Computed values

r²SCAN run on YRbF₄ [Cmcm], spin-paired calculation finished: formation energy = -3.94 eV per atom
r2SCAN+rVV10 run on CdAs₄ [P2₁/c] finished: formation energy = -0.07 eV per atom
r²SCAN run on Sr₂Tl₂O₅ [Cmc2₁] finished: formation energy = -1.83 eV per atom
r²SCAN run on CsAsO₃ [Cmce] finished: formation energy = -1.64 eV per atom
PBEsol run on Ga₂Tc₄Nb₃ [I4/mmm] finished: formation energy = -0.31 eV per atom
r²SCAN run on corundum-type Mg4Ta2O9 [P-3c1] finished: formation energy = -3.10 eV per atom
r²SCAN run on Ti2Co21B6 [Fm-3m] finished: formation energy = -0.22 eV per atom
HSE06 run on Si2OBr6 [Pa-3] finished: formation energy = -1.25 eV per atom
r2SCAN+rVV10 run on Mo₃HgSe₆ [P-3m1] finished: formation energy = -0.67 eV per atom
r²SCAN run on Al₄NiSrSi₂ [R-3m] finished: formation energy = -0.39 eV per atom
r2SCANh run on barium tritelluride [P-42₁m] finished: formation energy = -1.10 eV per atom
r²SCAN run on Cd₂SrSb₂ [Pnma] finished: formation energy = -0.57 eV per atom
r²SCAN run on Ga₆ON₅ [P3m1] finished: formation energy = -0.69 eV per atom
r²SCAN run on Hg₂SbAs₂P [P2₁] finished: formation energy = 0.06 eV per atom
r²SCAN run on IrOsTa₂Si₂ [Pmc2₁] finished: formation energy = -0.74 eV per atom
r2SCAN+rVV10 run on gallium antimonate [P-42₁m] finished: formation energy = -1.87 eV per atom